At the PBEsol level, Y-doped wurtzite AlN with Y on 8.33% of cation sites (stress-free, one quasi-random Al44Y4N48 cell) (remark: not checked against measurements) shows an a lattice parameter of 3.174 Å and a unit-cell dimension along the c axis of 5.025 Å.
According to r²SCAN+rVV10, the perovskite compound LaScO$_3$ ((111) film at 0% biaxial strain, space group Pnma, pseudocubic axes a ≤ b ≤ c) (remark: not checked against measurements; functionals give different space groups) has a unit cell parameter a of 4.026 Å, a cell length b of 4.056 Å, a length of lattice vector c of 4.056 Å, a V per formula unit of 66.23 Å³, an average M–X–M angle between connected octahedra of 148.8 degrees and a maximum absolute deviation of the lattice angles α, β, γ from 90° of 0.4 degrees.
At the r²SCAN+rVV10 level, wurtzite Al0.67Sc0.33N with La on 8.33% of the cation sites ((0001) film at +2% biaxial strain, one quasi-random Al28Sc16La4N48 cell) (remark: not checked against measurements) shows an a lattice parameter of 3.396 Å and a unit-cell dimension along the c axis of 4.976 Å.
At the r²SCAN level, ZrNiAl-type LaPdSn shows a unit-cell parameter a of 7.699 Å and a length of lattice vector c of 4.216 Å.